DFT results

rev-vdW-DF2 predicts that CH2C(O)CHC(CH2)O adsorbed on the ScSi (010) face terminated by scandium and silicon (c axis shortest, b axis longest) has a total net Bader charge summed over the adsorbate atoms of -1.94 e, an adsorption-induced work function change at a coverage of one adsorbate per 1.16 nm² of 0.75 eV and a highest harmonic wavenumber of the adsorbate of 3118 cm^-1.
rev-vdW-DF2 predicts that the CCHCHCHC/Ir(211) adsorption system has a total net Bader charge summed over the adsorbate atoms of -0.69 e, an adsorption-induced work function change at a coverage of one adsorbate per 1.09 nm² of -0.61 eV and a highest harmonic wavenumber of the adsorbate of 3082 cm^-1.
r2SCAN+rVV10 predicts that (2,4-dimethylpentadienyl)(ethylcyclopentadienyl)ruthenium adsorbed on bare W(110) (coverage 0.88 per nm², intact) (remark: partly dissociated, with a bond stretched by over 18%) has a q_ads (Bader, net) of -1.96 e and a change in work function on adsorption (ΔΦ) of -1.81 eV.
r2SCAN+rVV10 predicts that Si(OEt)4 adsorbed on hydroxylated monoclinic HfO2(-111), with 2.3 terminal OH, 2.3 bridging OH and 2.3 H2O per nm² (coverage 0.76 per nm², intact) has a q_ads (Bader, net) of 0.05 e and a vacuum level shift ΔE_vac due to adsorption of -0.77 eV.